First-principles data

Within HSE06, BaAcGe3 (Fddd) is found to have a computed band gap of 0.26 eV.

TlIn₃S₅ (C2/m, no. 12) was studied in HSE06, where its computed band gap equals 2.56 eV.